Computed values

Task: estimate the DFT-LDA result for the 4-formula-unit SrTiO3 perovskite supercell with 1 Sc substituted for Ti and 1 F for O (lowest arrangement found, stress-free, space group Pm, pseudocubic axes a ≤ b ≤ c) (remark: the same calculation in r2SCAN+rVV10 missed its lab check; functionals disagree on how polar it is; the cell is polar, so this may be a frozen ferroelectric's response; omits the quantum motion that keeps real SrTiO3 non-polar).
Answer: soft TO mode frequency for E ∥ a 112 cm⁻¹, b-axis soft-mode frequency 89 cm⁻¹, ω_soft (E ∥ c) 31 cm⁻¹, Δε_soft/ε_ion along a 0.50, Δε_soft/ε_ion along b 0.22 and soft-mode fraction of the ionic dielectric constant along c 0.70

Task: estimate the r2SCAN+rVV10 result for Ga-doped rutile TiO2 with 2 Ga replacing Ti and 1 O vacancy per 8 formula units (lowest arrangement found, (110) film clamped to the lattice of MoO2, space group P1, the ideal rutile cell's axes a ≤ b) (remark: this method missed its lab check; for one orientation of the dopants; the cell is polar, so this may be a frozen ferroelectric's response; r2SCAN+rVV10 missed a lab check of how strain shifts anatase's soft mode; undoped rutile TiO2 comes out much too soft).
Answer: soft TO mode frequency for E ∥ a 68 cm⁻¹, b-axis soft-mode frequency 68 cm⁻¹, ω_soft (E ∥ c) 333 cm⁻¹, Δε_soft/ε_ion along a 0.14, Δε_soft/ε_ion along b 0.25 and soft-mode fraction of the ionic dielectric constant along c 0.22

Q: What does DFT-LDA give for (Sc, Cl) co-doped rutile TiO2 with 2 Sc replacing Ti and 2 Cl replacing O in 8 formula units (lowest arrangement found, stress-free, space group Imma, the ideal rutile cell's axes a ≤ b) (remark: the same calculation in r2SCAN+rVV10 missed its lab check; undoped rutile TiO2 comes out much too soft)?
A: The soft TO mode frequency for E ∥ a is 90 cm⁻¹, the b-axis soft-mode frequency is 90 cm⁻¹, the ω_soft (E ∥ c) is 221 cm⁻¹, the Δε_soft/ε_ion along a is 0.18, the Δε_soft/ε_ion along b is 0.18 and the soft-mode fraction of the ionic dielectric constant along c is 0.23.

Q: What does DFT-LDA give for the layered Ruddlesden-Popper perovskite Sr4Ti3O10 ((001) film at +0.5% biaxial strain, space group Cmce, the ideal Ruddlesden-Popper cell's axes a ≤ b) (remark: the same calculation in r2SCAN+rVV10 missed its lab check; functionals disagree on whether it's polar; its symmetry isn't settled; r2SCAN+rVV10 missed a lab check of how strain shifts anatase's soft mode)?
A: The soft TO mode frequency for E ∥ a is 54 cm⁻¹, the b-axis soft-mode frequency is 54 cm⁻¹, the ω_soft (E ∥ c) is 183 cm⁻¹, the Δε_soft/ε_ion along a is 0.42, the Δε_soft/ε_ion along b is 0.42 and the soft-mode fraction of the ionic dielectric constant along c is 0.30.

Task: estimate the DFT (PBEsol) result for rutile TiO2 with 2 Ti replaced by Ga and 2 by Ta in a supercell of 8 formula units (lowest arrangement found, stress-free, space group Cm, the ideal rutile cell's axes a ≤ b) (remark: the same calculation in r2SCAN+rVV10 missed its lab check; functionals disagree on whether it's polar; the cell is polar, so this may be a frozen ferroelectric's response; undoped rutile TiO2 comes out much too soft).
Answer: soft TO mode frequency for E ∥ a 42 cm⁻¹, b-axis soft-mode frequency 42 cm⁻¹, ω_soft (E ∥ c) 108 cm⁻¹, Δε_soft/ε_ion along a 0.65, Δε_soft/ε_ion along b 0.65 and soft-mode fraction of the ionic dielectric constant along c 0.35

Q: What does DFT-LDA give for rutile-phase TiO2 ((111) film at -1% biaxial strain, space group C2/m, the ideal rutile cell's axes a ≤ b) (remark: the same calculation in r2SCAN+rVV10 missed its lab check; r2SCAN+rVV10 missed a lab check of how strain shifts anatase's soft mode; undoped rutile TiO2 comes out much too soft)?
A: The soft TO mode frequency for E ∥ a is 93 cm⁻¹, the b-axis soft-mode frequency is 93 cm⁻¹, the ω_soft (E ∥ c) is 93 cm⁻¹, the Δε_soft/ε_ion along a is 0.12, the Δε_soft/ε_ion along b is 0.12 and the soft-mode fraction of the ionic dielectric constant along c is 0.19.

Q: What does DFT-LDA give for Mg-doped rutile TiO2 with 1 Mg replacing Ti and 1 O vacancy per 8 formula units (lowest arrangement found, (101) film clamped to the lattice of SnO2, space group P1, the ideal rutile cell's axes) (remark: the same calculation in r2SCAN+rVV10 missed its lab check; for one orientation of the dopants; the cell is polar, so this may be a frozen ferroelectric's response; r2SCAN+rVV10 missed a lab check of how strain shifts anatase's soft mode; undoped rutile TiO2 comes out much too soft)?
A: The soft TO mode frequency for E ∥ a is 78 cm⁻¹, the b-axis soft-mode frequency is 72 cm⁻¹, the ω_soft (E ∥ c) is 72 cm⁻¹, the Δε_soft/ε_ion along a is 0.20, the Δε_soft/ε_ion along b is 0.12 and the soft-mode fraction of the ionic dielectric constant along c is 0.29.

Task: estimate the DFT (PBEsol) result for perovskite SrTiO3 with 1 La for Sr and 1 Al for Ti in 8 formula units (one quasi-random cell, stress-free, space group P1, pseudocubic axes a ≤ b ≤ c) (remark: the same calculation in r2SCAN+rVV10 missed its lab check; the cell is polar, so this may be a frozen ferroelectric's response; omits the quantum motion that keeps real SrTiO3 non-polar).
Answer: soft TO mode frequency for E ∥ a 63 cm⁻¹, b-axis soft-mode frequency 51 cm⁻¹, ω_soft (E ∥ c) 51 cm⁻¹, Δε_soft/ε_ion along a 0.64, Δε_soft/ε_ion along b 0.12 and soft-mode fraction of the ionic dielectric constant along c 0.14

Q: What does DFT-LDA give for anatase TiO2 with 1 In for Ti and 1 interstitial H in 8 formula units (lowest arrangement found, stress-free, space group Cm, the ideal anatase cell's axes a ≤ b) (remark: the same calculation in r2SCAN+rVV10 missed its lab check)?
A: The soft TO mode frequency for E ∥ a is 112 cm⁻¹, the b-axis soft-mode frequency is 140 cm⁻¹, the ω_soft (E ∥ c) is 351 cm⁻¹, the Δε_soft/ε_ion along a is 0.11, the Δε_soft/ε_ion along b is 0.17 and the soft-mode fraction of the ionic dielectric constant along c is 0.10.

Task: estimate the DFT-LDA result for anatase (TiO2)_8 containing 1 substitutional Zr at Ti positions ((101) film at 0% biaxial strain, space group P-42m, the ideal anatase cell's axes) (remark: the same calculation in r2SCAN+rVV10 missed its lab check; r2SCAN+rVV10 missed a lab check of how strain shifts anatase's soft mode).
Answer: soft TO mode frequency for E ∥ a 108 cm⁻¹, b-axis soft-mode frequency 110 cm⁻¹, ω_soft (E ∥ c) 309 cm⁻¹, Δε_soft/ε_ion along a 0.18, Δε_soft/ε_ion along b 0.19 and soft-mode fraction of the ionic dielectric constant along c 0.42

Task: estimate the DFT-LDA result for rock-salt MgO with 1 Be for Mg in 16 formula units ((001) film at -2% biaxial strain, space group Cm, pseudocubic axes a ≤ b) (remark: the same calculation in r2SCAN+rVV10 missed its lab check; r2SCAN+rVV10 missed a lab check of how strain shifts anatase's soft mode).
Answer: soft TO mode frequency for E ∥ a 183 cm⁻¹, b-axis soft-mode frequency 183 cm⁻¹, ω_soft (E ∥ c) 358 cm⁻¹, Δε_soft/ε_ion along a 0.14, Δε_soft/ε_ion along b 0.14 and soft-mode fraction of the ionic dielectric constant along c 0.60

Q: What does r2SCAN+rVV10 give for the 8-formula-unit CaTiO3 perovskite supercell with 1 Nb substituted for Ti and 1 N for O (lowest arrangement found, stress-free, space group P1, pseudocubic axes a ≤ b ≤ c) (remark: this method missed its lab check; functionals disagree on how polar it is; the cell is polar, so this may be a frozen ferroelectric's response)?
A: The soft TO mode frequency for E ∥ a is 81 cm⁻¹, the b-axis soft-mode frequency is 81 cm⁻¹, the ω_soft (E ∥ c) is 113 cm⁻¹, the Δε_soft/ε_ion along a is 0.28, the Δε_soft/ε_ion along b is 0.26 and the soft-mode fraction of the ionic dielectric constant along c is 0.19.

Task: estimate the DFT-LDA result for Sc-doped rutile TiO2 with 2 Sc replacing Ti and 1 O vacancy per 8 formula units (lowest arrangement found, (110) film at +2% biaxial strain, space group Imm2, the ideal rutile cell's axes a ≤ b) (remark: the same calculation in r2SCAN+rVV10 missed its lab check; functionals disagree on whether it's polar; for one orientation of the dopants; r2SCAN+rVV10 missed a lab check of how strain shifts anatase's soft mode; undoped rutile TiO2 comes out much too soft).
Answer: soft TO mode frequency for E ∥ a 119 cm⁻¹, b-axis soft-mode frequency 119 cm⁻¹, ω_soft (E ∥ c) 205 cm⁻¹, Δε_soft/ε_ion along a 0.60, Δε_soft/ε_ion along b 0.60 and soft-mode fraction of the ionic dielectric constant along c 0.21

Task: estimate the DFT (PBEsol) result for Hf-substituted perovskite SrTiO3 (1 Hf on Ti sites per 4 formula units) ((001) film clamped to the lattice of SrRuO3, space group P1, pseudocubic axes a ≤ b) (remark: the same calculation in r2SCAN+rVV10 missed its lab check; functionals give different space groups; for one orientation of the dopants; the cell is polar, so this may be a frozen ferroelectric's response; r2SCAN+rVV10 missed a lab check of how strain shifts anatase's soft mode; omits the quantum motion that keeps real SrTiO3 non-polar).
Answer: soft TO mode frequency for E ∥ a 30 cm⁻¹, b-axis soft-mode frequency 30 cm⁻¹, ω_soft (E ∥ c) 162 cm⁻¹, Δε_soft/ε_ion along a 0.15, Δε_soft/ε_ion along b 0.31 and soft-mode fraction of the ionic dielectric constant along c 0.38

Q: What does r2SCAN+rVV10 give for Zr-substituted perovskite CaTiO3 (7 Zr on Ti sites per 8 formula units) (one quasi-random cell, stress-free, space group P-1, pseudocubic axes a ≤ b ≤ c) (remark: this method missed its lab check)?
A: The soft TO mode frequency for E ∥ a is 64 cm⁻¹, the b-axis soft-mode frequency is 104 cm⁻¹, the ω_soft (E ∥ c) is 104 cm⁻¹, the Δε_soft/ε_ion along a is 0.13, the Δε_soft/ε_ion along b is 0.19 and the soft-mode fraction of the ionic dielectric constant along c is 0.22.

Task: estimate the DFT-LDA result for a superlattice of alternating (001) layers of perovskite SrTiO3 and BaTiO3 (1 and 3 cation planes in turn, stress-free, space group Cm, pseudocubic axes a ≤ b) (remark: the same calculation in r2SCAN+rVV10 missed its lab check; the cell is polar, so this may be a frozen ferroelectric's response; omits the quantum motion that keeps real SrTiO3 non-polar).
Answer: soft TO mode frequency for E ∥ a 104 cm⁻¹, b-axis soft-mode frequency 104 cm⁻¹, ω_soft (E ∥ c) 119 cm⁻¹, Δε_soft/ε_ion along a 0.11, Δε_soft/ε_ion along b 0.11 and soft-mode fraction of the ionic dielectric constant along c 0.32